crystal & space group & case & theory & remark & result \\
\hline
tetragonal SrPdSnSe$_{2}$S$_{2}$ & P4/nbm, #125 & - & DFT-r2SCAN & - & elastic shear modulus 15 GPa; E-modulus 38 GPa \\
rhombohedral FeNi$_{4}$Pt$_{4}$Au$_{2}$ & R$\bar{3}$m, #166 & - & DFT-r2SCAN & the magnetic order is undecided & net spin moment 0.69 μB per atom \\
trigonal NaSrCaNF$_{2}$ & P3m1, #156 & (01$\bar{1}$3) slab & DFT-r2SCAN & - & surface formation energy 0.58 J m-2 \\
MgBe2N2 & P-3m1 & - & DFT-r2SCAN & - & net spin moment 0.00 μB per atom \\